AgInS2 (silver indium sulfide) (space group R-3m, #166), (11-26) slab by r²SCAN -> γ_surf 0.43 J m⁻²
wurtzite ZnS (space group P63mc), temperature: 300 by r2SCAN+rVV10 -> lattice thermal conductivity along the c axis at 300 K (BTE, r2SCAN) 39.29 W/(m K); vs experimental value: ZnS (cubic, F-43m): thermal conductivity = 0.27 W/(cm K) (300 K)
CsCdSb (cesium cadmium antimonide) (space group P4/nmm, #129) by r2SCAN+rVV10 -> calculated band-gap energy 0.00 eV
YGa2 (space group P6/mmm), (11-22) surface by r²SCAN -> γ_surf 1.25 J m⁻²